Task: estimate the r²SCAN with semicore states result for a Zn atom (bonded to 4 O at 1.97 to 2.04 Å) in amorphous InGaZnO4 with a low mass density of 4.75 g cm⁻³ (defect-free, melt-quenched sample 4) (remark: such values missed their lab check; a learned potential made the glass).
Answer: C_Q(⁶⁷Zn) 11.9 MHz